## polar orthorhombic ZrO₂
Boltzmann equation in r²SCAN results
proportion of the phonon thermal conductivity due to interband tunnelling at 300 K in r2SCAN: 6.00 %
ratio of largest to smallest principal lattice thermal conductivity at 300 K from the phonon Boltzmann equation at the r²SCAN level: 1.25
lattice thermal conductivity along the least conductive direction at 300 K (BTE, r2SCAN): 7.78 W/m·K
mean relative phonon linewidth at 300 K (r2SCAN): 1.9 %
directionally averaged lattice thermal conductivity κL at 300 K from the r2SCAN phonon BTE: 8.57 W/m·K
experimental value: ZrO2 (phase not stated): thermal conductivity = 1.97 W/(m K) (crucible material)

## Li2In3Sn3 (space group R-3m)
G0W0 from r²SCAN results
inelastic lifetime τ of 2 eV electrons in the G0W0 approximation: 13.2 fs
electron IMFP at 2 eV (G0W0): 6.5 nm
electron IMFP at 5 eV (G0W0): 1.8 nm
τh at 2 eV (G₀W₀): 8.1 fs
hot-hole inelastic mean free path λh at 2 eV from one-shot GW: 3.7 nm

## Fe₃Be₄Zn₅Si₆O₂₄ (space group P1)
r²SCAN+U results
E: 131 GPa

## Hg₃SrB₄O₁₀ (space group P1)
r2SCAN results
net magnetic moment μ: 0.00 Bohr magnetons per atom